DFT results

formula; method; remark; result
ligand redistribution TaBr5(g) + SiH2Cl2(g) → TaHBr4(g) + SiHBrCl2(g); PBE0-D3(BJ)//ωB97X-D3(BJ); not checked against measurements; ΔH‡(298 K) relative to separated reactants on the singlet surface 52.9 kJ mol⁻¹
gas-phase abstraction pathway from Si(CH3)4 + OH to Si(CH2)(CH3)3 + H2O; ωB97M-V//ωB97X-D3(BJ); this method missed its lab check on activation energies; enthalpy of the doublet transition state relative to the separated reactants at 298 K 0.6 kJ mol⁻¹